First-principles data

| compound | case | functional | remark | result |
|---|---|---|---|---|
| baddeleyite (ZrO2) | Cl atom occupying an O lattice site paired with a Nb atom occupying a Zr lattice site, charge 0, spin 1, on the O site with 3 Zr at a mean 2.09 Å, about C1 symmetry, nucleus: O with 2 Zr at 2.04 to 2.08 Å and 1 Nb at 2.16 Å, 2.16 Å from the atom with the most spin | r2SCAN on HSE06 geometries | in a test radical the isotropic part was over 25% off the all-electron value | isotropic ¹⁷O hyperfine coupling a -0.51 MHz; axial ¹⁷O hyperfine coupling b (A∥ = a + 2b) -1.27 MHz |
| amorphous Si3N4 with surface densities of 4.3 F per nm² and 4.3 NH per nm² | N atom (bonded to 2 C, and to Si of the surface) of intact adsorbed pyridine, areal coverage of 0.86 per square nanometer | r2SCAN ΔSCF on r2SCAN+rVV10 geometries | not checked against measurements; one small patch, and a learned potential made the glass; the surface is metastable, as it has a lower form | initial-state part of the N 1s shift (relative to N bonded to 2 C in gaseous pyridine) 2.64 eV |
| amorphous InGaO_x (In/Ga = 1/2) | O atom (bonded to 1 In and 2 Ga; 3.60 Å from the defect) at an O vacancy holding one H (charge -1; as H on metal; the missing O was bonded to 1 In and 2 Ga; nearest metals Ga at 1.5 Å, In at 1.6 Å, Ga at 2.3 Å, Ga at 3.3 Å and In at 3.4 Å) | r2SCAN | not checked against measurements; a learned potential made the glass; metals trap two of the electrons, and in HSE06 such forms are almost never as stable as charge +1; without the cell's charged background, about 0.2 eV higher per unit of positive charge; with the core hole its sign may differ | initial-state O 1s binding-energy shift (relative to its element's mean in the defect-free film) 0.00 eV; initial-state O 1s binding-energy shift (relative to the same atom without the defect) -0.04 eV |
| reaction Ru(chd)(CO)3* + O* → Ru(chd)(CO)2* + CO2* on Ru(10-15) precovered with 5.9 O per nm² | 1.69 nm² cell, chd: 1,3-cyclohexadiene | rev-vdW-DF2 | this method missed its lab check on clean surfaces' barriers; the barrier may be far too high, as the path may not begin at the reactant's lowest pose; the layer rearranges into a higher form than its reference, and a lower one may exist; the search may have missed a lower arrangement of the layer; the clean surface was searched harder than the layer; it binds differently on the clean surface; the clean surface's cell may differ in width; the clean surface's value is doubtful | energy of the transition state less that on the clean surface, both relative to the gas 2.79 eV |